Computed values

Formula  System  Functional  Remark  Gibbs energy of the second intermediate relative to the separated reactants (adduct, 25 °C) [kJ/mol]
Si-O bond-breaking step in wet etching of SiO2 (modeled by the Si(OH)2F-OSiH3 cluster) by liquid water  1 additional explicit water molecule(s), neat water, associative pathway  PBE0-D3(BJ)/SMD//B3LYP-D4  this method missed its lab check; a structure keeps a stray imaginary mode  55.4